Simulation summary

When a sheet of TiSSe is calculated with MS2 (remark: doubtful), the work function is 5.45 eV.